First-principles data

clean InP(110), surface P atom (bonded to 3 In, and to Mo of the adsorbate; 0.4 Å below the adsorbate-free surface's top heavy atom) beside the adsorbed product of the step MoO2Cl2 → MoO2Cl* + Cl*, adsorbed at a surface density of 0.68 × 10¹⁴ per cm² by r2SCAN+rVV10 (remark: the product may have lower forms) → shortest bond length P-In 2.61 Å, longest bond length P-In 2.73 Å, bond length P-Mo (to the adsorbate) 2.35 Å